| formula | system | theory | remark | mean energy change of the reaction on going from zero to this coverage [eV] |
|---|---|---|---|---|
| initially bare Ge(100), with buckled dimers (p(2×2)), after adsorbing 9.4 S per nm² | reaction S(g) → S(surface), 1.28 nm² cell | RPBE//r²SCAN+rVV10 | r2SCAN+rVV10 missed its lab check on metals; a rebuilt layer, which a real surface needn't reach | -3.53 |
| Si(100) slab with I surface coverage of 8.5 atoms per square nanometre, built from the bare p(2×2) surface with buckled dimers | reaction HI(g) → I(surface) + 1/2 H2(g), simulation cell with a 1.18 nm² cross-section parallel to the surface | RPBE//r²SCAN+rVV10 | r2SCAN+rVV10 missed its lab check on metals; a rebuilt layer, which a real surface needn't reach | -0.83 |